DFT results

With r²SCAN + spin-orbit coupling, we obtain for C4H4Li2O6 (space group P21/c) a hole-band spin splitting of 0.00 meV, a k-linear spin-splitting coefficient of the valence band of 0.00 eV Å, an energy separation of the spin-split conduction bands of 0.00 meV and a conduction-band spin-splitting coefficient α of 0.00 eV Å.